First-principles data

When TaMo3C4 (space group Pm-3m) is calculated with RPA@r2SCAN (remark: doubtful: the cell and its end members may not have kept one structure), the mixing energy relative to TaC and MoC in the Fm-3m structure is 1.020 meV/atom. We ran PBEsol on the (1 0 0) facet of NbMo (space group P4/nmm) (film thickness 6.8 Å) and found that its electronic density of states near the Fermi level (within about 0.2 eV) is 1.127 states/eV per atom.